Compound	Space group	Case	Functional	Result
AlCaGeCl7	No. 143	gap: G0W0	the Bethe-Salpeter equation (on r2SCAN's bands)	lowest singlet exciton binding energy from the Bethe–Salpeter equation 2.023 eV; energy of the first bright exciton relative to the lowest singlet exciton 0.000 meV; energy of the first non-dark singlet exciton relative to the lowest singlet 0.000 meV; total oscillator strength of the first bright excitonic transition 1.53 per nm³; oscillator strength f of the lowest-energy bright exciton, maximized over light polarization 2.3 per nm³; singlet–triplet energy gap ΔEST 1226.1 meV
Mg3ZnO8NH3	No. 4	-	the Bethe-Salpeter equation (on r2SCAN's bands)	lowest singlet exciton binding energy from the Bethe–Salpeter equation 2.248 eV; energy of the first non-dark singlet exciton relative to the lowest singlet 1399 meV; singlet–triplet energy gap ΔEST 461.2 meV